gaseous GaBr3(SMe2), name: tribromo(dimethyl sulfide)gallium by binary-encounter-Bethe (BEB) theory on Hartree-Fock orbitals with an ωB97M-V threshold (remark: this method missed its lab check) → total electron-impact ionization cross section at the peak 22.9 Å²
gaseous GeCl4(NMe3), name: tetrachloro(trimethylamine)germanium by binary-encounter-Bethe (BEB) theory on Hartree-Fock orbitals with an ωB97M-V threshold (remark: this method missed its lab check) → total electron-impact ionization cross section at the peak 25.0 Å²
gaseous Pd(PF3), name: (trifluorophosphine)palladium by binary-encounter-Bethe (BEB) theory on G0W0 levels//ωB97X-D3(BJ) (remark: not checked against measurements) → total electron-impact ionization cross section at the peak 13.2 Å², E(σ$_{max}$) for electron-impact ionization 92 eV
gaseous MnI, name: manganese monoiodide by binary-encounter-Bethe (BEB) theory on G0W0 levels//ωB97X-D3(BJ) (remark: not checked against measurements) → total electron-impact ionization cross section at the peak 10.0 Å², E(σ$_{max}$) for electron-impact ionization 53 eV
gaseous BCl2(OSiMe3), name: dichloro(trimethylsiloxy)borane by binary-encounter-Bethe (BEB) theory on G0W0 levels//ωB97X-D3(BJ) (remark: this method missed its lab check) → total electron-impact ionization cross section at the peak 22.2 Å²
gaseous LaH(tBu)2, name: bis(tert-butyl)hydridolanthanum by binary-encounter-Bethe (BEB) theory on Hartree-Fock orbitals with an ωB97M-V threshold (remark: not checked against measurements) → total electron-impact ionization cross section at the peak 28.4 Å², E(σ$_{max}$) for electron-impact ionization 70 eV
gaseous SO2F2, name: sulfuryl fluoride by binary-encounter-Bethe (BEB) theory on Hartree-Fock orbitals with an ωB97M-V threshold (remark: this method missed its lab check) → total electron-impact ionization cross section at the peak 6.19 Å²
gaseous InCl2(NH2), name: amidodichloroindium by binary-encounter-Bethe (BEB) theory on G0W0 levels//ωB97X-D3(BJ) (remark: this method missed its lab check) → total electron-impact ionization cross section at the peak 13.5 Å²
gaseous ZrBr2, name: zirconium dibromide by binary-encounter-Bethe (BEB) theory on G0W0 levels//ωB97X-D3(BJ) (remark: not checked against measurements) → total electron-impact ionization cross section at the peak 14.3 Å², E(σ$_{max}$) for electron-impact ionization 58 eV
gaseous Mg(OH)(dmap), name: (1-dimethylamino-2-propoxo)(hydroxo)magnesium by binary-encounter-Bethe (BEB) theory on G0W0 levels//ωB97X-D3(BJ) (remark: this method missed its lab check) → total electron-impact ionization cross section at the peak 23.0 Å²
gaseous CBrI2, name: bromodiiodomethyl radical by binary-encounter-Bethe (BEB) theory on G0W0 levels//ωB97X-D3(BJ) (remark: this method missed its lab check) → total electron-impact ionization cross section at the peak 17.3 Å²
gaseous Cl2O, name: dichlorine monoxide by binary-encounter-Bethe (BEB) theory on G0W0 levels//ωB97X-D3(BJ) (remark: this method missed its lab check) → total electron-impact ionization cross section at the peak 8.08 Å²
gaseous AlMe(OAc), name: (acetato)(methyl)aluminium by binary-encounter-Bethe (BEB) theory on G0W0 levels//ωB97X-D3(BJ) (remark: this method missed its lab check) → total electron-impact ionization cross section at the peak 13.9 Å²
gaseous Ge(iPr)Cl3, name: trichloro(isopropyl)germane by binary-encounter-Bethe (BEB) theory on Hartree-Fock orbitals with an ωB97M-V threshold (remark: this method missed its lab check) → total electron-impact ionization cross section at the peak 19.3 Å²
gaseous NbCl5(AsH3), name: (arsine)pentachloroniobium by binary-encounter-Bethe (BEB) theory on G0W0 levels//ωB97X-D3(BJ) (remark: not checked against measurements) → total electron-impact ionization cross section at the peak 27.4 Å², E(σ$_{max}$) for electron-impact ionization 66 eV
gaseous TiCp(NMe2)3, name: (cyclopentadienyl)tris(dimethylamido)titanium by binary-encounter-Bethe (BEB) theory on G0W0 levels//ωB97X-D3(BJ) (remark: not checked against measurements) → total electron-impact ionization cross section at the peak 43.9 Å², E(σ$_{max}$) for electron-impact ionization 72 eV